crystal  symmetry  method  remark  result  experiment
MoHoB4  No. 55  r2SCAN  -  electronic permittivity 30.5; ionic permittivity 5.95; refractive index 5.53; birefringence 0.494; reflectance below the gap 0.481; electronic polarisability 13.6 Å³ per formula unit  -
orthorhombic potassium dihydrogen phosphate  -  HSE06  -  electronic permittivity 2.20; refractive index 1.48; birefringence 0.043; reflectance below the gap 0.038; electronic polarisability 6.60 Å³ per formula unit  KH2PO4 (I-42d): electronic permittivity 2.16 (single crystal, at 500 nm, along c, square of index near 500 nm, not long-wavelength limit), refractive index 1.51 (single crystal, n0), size of the birefringence 0.042 (single crystal, at 532 nm)
Be2NaRb3F8  No. 164  r2SCAN  -  electronic permittivity 1.96; refractive index 1.40; birefringence 0.002; reflectance below the gap 0.028; electronic polarisability 12.2 Å³ per formula unit; highest polar longitudinal frequency 952 cm-1  -
Ga2Cu3CaSb2O12  No. 201  HSE06  -  electronic permittivity 4.24; refractive index 2.06; birefringence 0.000; reflectance below the gap 0.120; electronic polarisability 25.7 Å³ per formula unit  -
Sr(VO)2(PO4)2  Fdd2  HSE06  -  electronic permittivity 3.46; refractive index 1.86; birefringence 0.100; reflectance below the gap 0.091; electronic polarisability 18.6 Å³ per formula unit  -
Zn2OS  No. 122  r2SCAN  -  electronic permittivity 5.16; ionic permittivity 4.47; refractive index 2.27; birefringence 0.010; reflectance below the gap 0.151; electronic polarisability 8.44 Å³ per formula unit  -
TiMgAg2Se4  No. 82  r2SCAN and r2SCAN+rVV10  -  electronic permittivity 7.42; ionic permittivity 3.17; refractive index 2.72; birefringence 0.091; reflectance below the gap 0.214; electronic polarisability 33.4 Å³ per formula unit  -
Y2Cs3Br9  No. 167  r2SCAN and r2SCAN+rVV10  -  electronic permittivity 3.12; ionic permittivity 3.78; refractive index 1.77; birefringence 0.005; reflectance below the gap 0.077; electronic polarisability 49.9 Å³ per formula unit  -
MgCa2S3  No. 71  HSE06  -  electronic permittivity 4.66; refractive index 2.16; birefringence 0.002; reflectance below the gap 0.134; electronic polarisability 16.8 Å³ per formula unit  -
BiAlNi2Zr2  No. 122  r2SCAN  -  electronic permittivity 20.7; ionic permittivity 5.86; refractive index 4.55; birefringence 0.023; reflectance below the gap 0.409; electronic polarisability 23.4 Å³ per formula unit  -
SnIn2MgAs4  No. 121  r2SCAN and r2SCAN+rVV10  -  electronic permittivity 11.0; ionic permittivity 2.62; refractive index 3.31; birefringence 0.056; reflectance below the gap 0.287; electronic polarisability 40.7 Å³ per formula unit  -
Pt4SrP6  No. 15  r2SCAN  -  electronic permittivity 16.3; ionic permittivity 3.54; refractive index 4.03; birefringence 0.165; reflectance below the gap 0.363; electronic polarisability 38.1 Å³ per formula unit  -
kalicinite (potassium bicarbonate)  -  HSE06  -  electronic permittivity 2.20; refractive index 1.48; birefringence 0.187; reflectance below the gap 0.038; electronic polarisability 4.96 Å³ per formula unit  refractive index 1.482 (monoclinic, at 589 nm)
layered perovskite TiLaLiO4  -  r2SCAN  -  electronic permittivity 4.57; ionic permittivity 20.1; refractive index 2.14; birefringence 0.078; reflectance below the gap 0.132; electronic polarisability 11.1 Å³ per formula unit  -
WSnFeO6  No. 15  r2SCAN+U and HSE06  -  electronic permittivity 5.33; ionic permittivity 18.1; refractive index 2.31; birefringence 0.326; reflectance below the gap 0.157; electronic polarisability 14.3 Å³ per formula unit  -
In3CrO6  R-3  r2SCAN+U and HSE06  -  electronic permittivity 4.22; ionic permittivity 6.27; refractive index 2.05; birefringence 0.032; reflectance below the gap 0.119; electronic polarisability 15.1 Å³ per formula unit  -
MoScSr4O8  No. 10  r2SCAN+U and HSE06  has imaginary modes  electronic permittivity 4.10; refractive index 2.03; birefringence 0.031; reflectance below the gap 0.115; electronic polarisability 24.5 Å³ per formula unit; highest polar longitudinal frequency 781 cm-1  -
SrSm2Al2O7  I4/mmm  r2SCAN  -  electronic permittivity 3.93; ionic permittivity 15.2; refractive index 1.98; birefringence 0.007; reflectance below the gap 0.109; electronic polarisability 16.2 Å³ per formula unit  -
Zn2MnTa2O8  C2/c  HSE06  -  electronic permittivity 4.19; refractive index 2.05; birefringence 0.063; reflectance below the gap 0.118; electronic polarisability 18.4 Å³ per formula unit  -
GdNiSO7H3  No. 62  r2SCAN+U and HSE06  -  electronic permittivity 2.91; ionic permittivity 5.16; refractive index 1.70; birefringence 0.022; reflectance below the gap 0.068; electronic polarisability 12.3 Å³ per formula unit  -
W2Sr3O9  No. 167  HSE06  -  electronic permittivity 3.68; refractive index 1.92; birefringence 0.011; reflectance below the gap 0.099; electronic polarisability 21.1 Å³ per formula unit  -
TbBS3  No. 33  HSE06  -  electronic permittivity 5.95; refractive index 2.44; birefringence 0.073; reflectance below the gap 0.175; electronic polarisability 14.3 Å³ per formula unit  -
BiLuBa2O6  No. 148  HSE06  -  electronic permittivity 4.22; refractive index 2.06; birefringence 0.011; reflectance below the gap 0.119; electronic polarisability 19.2 Å³ per formula unit  -
ferroelectric lithium tantalate  No. 161  HSE06  -  electronic permittivity 4.33; refractive index 2.08; birefringence 0.002; reflectance below the gap 0.123; electronic polarisability 6.60 Å³ per formula unit  electronic permittivity 4.73 (single crystal, at 500 nm, in the basal plane, square of index near 500 nm, not long-wavelength limit), refractive index 2.176 (trigonal, at 633 nm), size of the birefringence 0.002 (at 632.8 nm)